DFT results

DFT (r2SCAN) gives MgIr2Ga3 in Cmmm a DOS(EF) of 0.26 per eV per atom. r2SCAN+rVV10 predicts that AgPd4Te8 in F-43m has a DOS(EF) of 0.54 per eV per atom. DFT (r2SCAN) gives ZrAuGe in Pnma a DOS(EF) of 0.40 per eV per atom. DFT (r2SCAN) predicts that CaCo2SbN in Cmcm has a DOS(EF) of 0.23 per eV per atom. DFT (r2SCAN) predicts that Sc2Pd3Ag4 in C2/m has a DOS(EF) of 0.49 per eV per atom. DFT (r2SCAN) predicts that Nb12NiGa3 in Pmmm has a DOS(EF) of 1.14 per eV per atom. DFT (r2SCAN) predicts that YAuGa6 in P4/mmm has a DOS(EF) of 0.19 per eV per atom. DFT (r2SCAN) predicts that Th(BH4)3 in Fm-3c has a DOS(EF) of 0.25 per eV per atom. DFT (r2SCAN) predicts that YRh4Al3 in R-3m has a DOS(EF) of 0.24 per eV per atom. DFT (r2SCAN) predicts that Au3In2Sb in Cmcm has a DOS(EF) of 0.31 per eV per atom. DFT (r2SCAN) gives Sr2Co4GaSi3 in P4mm a DOS(EF) of 0.37 per eV per atom. DFT (r2SCAN) predicts that LuRh3B2 in P6/mmm has a DOS(EF) of 0.35 per eV per atom. DFT (r2SCAN) predicts that La2Mg4NiCu in Amm2 has a DOS(EF) of 0.46 per eV per atom. DFT (r2SCAN) predicts that MnNi7Bi2As2 in I4/mmm has a DOS(EF) of 0.50 per eV per atom. DFT (r2SCAN) gives BaPd2GeSb in P4/nmm a DOS(EF) of 0.53 per eV per atom. DFT (r2SCAN) gives Cr2Al in P-3m1 a DOS(EF) of 0.044 per eV per atom.